GGA-PBE gives a sheet of WSSe (+3.2% biaxial strain in its plane) (remark: doubtful) an electron affinity of 3.88 eV. GGA-PBEsol predicts that a 2D sheet of Bi₃Sb₃SeS₂Te₆ (in-plane strain: -1.6%, biaxial) (remark: doubtful) has an electron affinity of 3.93 eV. r²SCAN predicts that a sheet of Cs2O has an electron affinity of 0.77 eV. RPBE predicts that a sheet of Sn2SSe3 (remark: doubtful) has an electron affinity of 5.18 eV. r2SCAN+D4 predicts that a 2D sheet of BiSbSe₃ (remark: doubtful) has an electron affinity of 4.97 eV. HSE06 predicts that a 2D sheet of GeBi₂S₂Te₂ (uniaxial strain εyy = +3.2%, y in-plane and ⊥ shortest lattice vector) (remark: doubtful) has an electron affinity of 4.79 eV. GGA-PBE predicts that a sheet of GaSe has an electron affinity of 4.03 eV. r2SCAN+rVV10 gives a 2D sheet of MoWS₂Se₂ (in-plane strain: +1.6%, biaxial) (remark: doubtful) an electron affinity of 4.08 eV.